Calculations on ZrNb2VN4 (P2/m) (no spin) with r²SCAN yield a density of states within about 0.4 eV of the Fermi level of 0.574 states/eV per atom and an energy relative to the ferromagnetic start of 460.4 meV per V atom.
Calculations on HfTiTa2Si8 (P2) with r²SCAN yield a density of states within about 0.4 eV of the Fermi level of 0.252 states/eV per atom.
Calculations on Ag3 Br1 Cl2 Te6 (P1, no. 1) (at p = 3 GPa) with LDA (remark: doubtful: the average over energy may be far from the value at the Fermi level itself, and can even change the other way) yield a density of states within about 0.4 eV of the Fermi level of 0.241 states/eV per atom.
With r2SCAN+D3(BJ), we obtain for Nb2MoVS8 (Pmm2) a density of states within about 0.4 eV of the Fermi level of 0.341 states/eV per atom and a largest spin moment on one atom of 1.226 μB.
Calculations on Nb2WTiO8 (niobium tungsten titanium oxide) (Cmmm, no. 65) with optB86b-vdW yield a density of states within about 0.4 eV of the Fermi level of 0.483 states/eV per atom.
Calculations on C3 Si2 Ta1 (P3m1, no. 156) (at p = 6 GPa) with GGA-PBEsol yield a density of states within about 0.4 eV of the Fermi level of 0.210 states/eV per atom.
Calculations on Cu4 Hf1 Si8 Ti2 Zr1 (I4mm, no. 107) with GGA-PBEsol yield a density of states within about 0.4 eV of the Fermi level of 0.399 states/eV per atom.
With r²SCAN, we obtain for Cd3N2 (cadmium nitride) (C2/m, no. 12) (same cell size and shape as Ca3N2) a density of states within about 0.4 eV of the Fermi level of 0.206 states/eV per atom.
Calculations on As1 Hf1 Mn2 P1 (I4mm, no. 107) with vdW-DF3-opt1 yield a density of states within about 0.4 eV of the Fermi level of 0.785 states/eV per atom.
With HSE, we obtain for TaTiSi4 (tantalum titanium silicide) (P2/c, no. 13) ((100) plane strained biaxially by -0.75%) a density of states within about 0.4 eV of the Fermi level of 0.219 states/eV per atom, an energy relative to the unstrained cell of 1.945 meV/atom and a mean in-plane stress, positive in tension of -3.045 GPa.
Calculations on C3 Mo1 Si2 (Cmc21, no. 36) with TM yield a density of states within about 0.4 eV of the Fermi level of 0.404 states/eV per atom.
With LDA, we obtain for As3 Ca7 O2 (I4/mmm, no. 139) a density of states within about 0.4 eV of the Fermi level of 0.433 states/eV per atom.